{"compound": "(C_O + H) near the a-SiO₂/a-InGaZnO₄ interface (model 2)", "system": "in the amorphous InGaZnO₄, 1.9 Å away from interface 1", "method": "DFT-r2SCAN", "remark": "one site in one model; a metastable level in HSE06; the glass itself may hold the carrier; its depth differs with its charge; the same calculation in HSE06 missed its lab check", "(0/-1) charge transition level above the a-InGaZnO₄ VBM [eV]": 1.39}
{"compound": "Cu_i near the a-Al₂O₃/a-InGaZnO₄ interface", "system": "1.2 Å from interface 1 in a-InGaZnO₄, bonded to 4 O for q = +3 and to 3 O for q = +1", "method": "DFT-r2SCAN", "remark": "one site in one model; one charge is only metastable; the glass itself may hold the carrier; not converged with the cell's size", "(+3/+2) charge transition level above the a-InGaZnO₄ VBM [eV]": -0.26}
{"compound": "substitutional Sn on an Ga site near the amorphous HfO₂/amorphous InGaZnO₄ interface", "system": "in the amorphous InGaZnO₄, 1.2 Å away from interface 1", "method": "DFT-HSE06", "remark": "one site in one model; one charge is only metastable; includes a wider rearrangement of the stack; an unsure charge correction; this method missed its lab check", "(+1/0) charge transition level above the a-InGaZnO₄ VBM [eV]": 4.98, "(+1/-1) charge transition level above the a-InGaZnO₄ VBM [eV]": 3.66}